Calculated properties

## ZnO, Cr substituting for Zn (Cr_Zn), charge +1, spin 3/2, about Cs symmetry, nucleus: Zn with 4 O at 1.95 to 2.05 Å, 3.21 Å from the atom with the most spin
DD-PBE0 on HSE06 geometries results
remark: the isotropic part lacks core polarization
isotropic hyperfine coupling constant of ⁶⁷Zn: 1.46 MHz
⁶⁷Zn anisotropic hyperfine constant b (A∥ = a + 2b): 0.18 MHz